Computed values

Compound & Space group & Case & Method & Remark & Substitution energy [eV] \\
\hline
A15 Nb₃Sn & - & Zr substituting for Nb (ZrNb), substituted fraction x = 1/24 & r2SCAN+SOC & doubtful: it includes the strain energy of another functional's geometry & 0.00 \\
Y₅Ir₂Ga & Fmmm, No. 69 & Hg substituting for Ga (HgGa), substituted fraction x = 1/4 & DFT-r2SCAN & - & -0.08 \\
Ba₂Au₃Zn₄Sn & C222, No. 21 & Ag substituting for Zn (AgZn) (site 2 of 3), substituted fraction x = 1/12 & rev-vdW-DF2 & doubtful: it includes the strain energy of another functional's geometry & 0.35 \\
TaNb₆C₃N₄ & Cm, No. 8 & Cl substituting for N (ClN) (site 4 of 4), substituted fraction x = 1/12 & SevenNet-0 (machine-learned potential) & - & 1.98 \\
Y2ZnGeN4 & Pm & As substituting for N (next to 2 Ge), 1 in 16 & vdW-DF2 & doubtful: it includes the strain energy of another functional's geometry & -1.35 \\
PtAuGa₂ & P-3m1, No. 164 & Ag substituting for Au (AgAu), substituted fraction x = 1/9 & SG4 & doubtful: it includes the strain energy of another functional's geometry & 0.53 \\
Ta3B2 & P4/mbm & Te substituting for B, 1 in 12 & DFT-PBEsol & - & 4.82 \\
ordered Ga₀.₇₅Al₀.₂₅P₀.₂₅Sb₀.₇₅ & Amm2, No. 38 & Ge substituting for Sb (GeSb) (next to 4 Ga), substituted fraction x = 1/12 & r2SCAN+SOC & - & 0.53 \\
Hf₃Sb & P1, No. 1 & Sn substituting for Sb (SnSb), substituted fraction x = 1/8 & optB88-vdW & doubtful: it includes the strain energy of another functional's geometry & 0.43 \\
Ag₉Ga₂Sn & P4/mmm, No. 123 & Cd substituting for Ag (CdAg) (site 2 of 4), substituted fraction x = 1/18 & DFT-HSE06 & doubtful: it includes the strain energy of another functional's geometry & -0.08 \\
Tl₃TiOF₅ & P1, No. 1 & Nb substituting for Ti (NbTi), substituted fraction x = 1/4 & SevenNet-0 (machine-learned potential) & - & 1.69 \\
HfMoN & P3m1, No. 156 & P substituting for N (PN), substituted fraction x = 1/9 & DFT-PBEsol & - & 1.39 \\
LiNbO3-type MgTiO3 & R3c & Ta substituting for Ti, 1 in 8 & BLYP & doubtful: it includes the strain energy of another functional's geometry & 1.44 \\
Ni₈AgCu₄Sn₃ & Pmmm, No. 47 & Ga substituting for Ni (GaNi) (next to 2 Ag, 4 Cu, 4 Ni and 2 Sn), substituted fraction x = 1/16 & DFT-PBEsol & - & 0.08 \\
La2AuIn8 & P4/mmm & Pd substituting for Au, 1 in 4 & OFR2 & doubtful: it includes the strain energy of another functional's geometry & -0.82 \\
H₂P₂ZrO₆ & - & N substituting for O (NO) in a sheet, substituted fraction x = 1/18 & SevenNet-0+D3(BJ) (machine-learned potential) & - & 4.64 \\